DFT results

Within DFT (r2SCAN), the (10-17) HfSc3H8 surface in R-3m is found to have a surface energy γ of 1.28 J m⁻².

Within r²SCAN+rVV10, the (11-1) surface of PdTe7O15 in P1 is found to have a surface energy γ of 0.50 J m⁻².

the (110) Pd5CoSi2 surface in P-4 was studied in DFT (r2SCAN), where its surface energy γ equals 1.31 J m⁻².

the (201) La4SbO4I surface in P2/m was studied in r²SCAN+D4, where its surface energy γ equals 0.55 J m⁻².

Within DFT (r2SCAN), the (010) K3AsTeS3 surface in Pnma is found to have a surface energy γ of 0.21 J m⁻².

Within DFT (r2SCAN), the (103) Be8MgC3N2 surface in I-4m2 (remark: may be polar) is found to have a surface energy γ of 1.83 J m⁻².

The (301) surface of ThMnAl in Imma was studied in DFT (r2SCAN), where its surface energy γ equals 1.50 J m⁻².

Within DFT (r2SCAN), the (10-10) Ga2Fe3Ge surface in P6/mmm is found to have a surface energy γ of 1.56 J m⁻².

Within DFT (r2SCAN), the (105) BeCo2 surface in I4/mmm is found to have a surface energy γ of 2.52 J m⁻².

Within DFT (r2SCAN), the (10-15) Ga3Pd4Ca surface in P63/mmc is found to have a surface energy γ of 1.08 J m⁻².

The (0001) surface of hexagonal Mn5Ge3 in P63/mcm was studied in DFT-PBEsol, where its surface energy γ equals 1.66 J m⁻².

Within DFT (r2SCAN), the (001) surface of K3Ba3Fe8Co4As12 in Cmmm is found to have a surface energy γ of 0.35 J m⁻².

Within r²SCAN+rVV10, the (10-17) Sb4Se3 surface in R-3m is found to have a surface energy γ of 0.47 J m⁻².

The (100) surface of H6B8O15 in Pc was studied in r²SCAN+rVV10, where its surface energy γ equals 0.47 J m⁻².

Within DFT (r2SCAN), the (001) ReTaBaNaO6 surface in P42/mmc is found to have a surface energy γ of 1.36 J m⁻².

Within r²SCAN+rVV10, the (102) MgAg2SiTe4 surface in I-4 is found to have a surface energy γ of 0.46 J m⁻².

The (0001) surface of Cs2S in P63/mmc was studied in r²SCAN+rVV10, where its surface energy γ equals 0.13 J m⁻².

The (011) surface of NaBaCr2F9 in P21/c was studied in r²SCAN+U, where its surface energy γ equals 0.54 J m⁻².

Within r²SCAN+rVV10, the (01-15) CdSrCs2I6 surface in R3 is found to have a surface energy γ of 0.16 J m⁻².

Within DFT (r2SCAN), the (011) InFeO3 surface in Pna21 (remark: may be polar) is found to have a surface energy γ of 1.05 J m⁻².

the (111) RbLiN2O6 surface in P21 was studied in DFT (r2SCAN) (remark: may be polar), where its surface energy γ equals 0.21 J m⁻².

the (10-1) Al3MnN4 surface in Cm was studied in DFT (r2SCAN), where its surface energy γ equals 2.24 J m⁻².

The (0001) surface of CoNi6Ga in P-6m2 was studied in DFT-PBEsol, where its surface energy γ equals 1.93 J m⁻².

Within DFT (r2SCAN), the (103) CuMnLaGe2 surface in I-4m2 is found to have a surface energy γ of 0.96 J m⁻².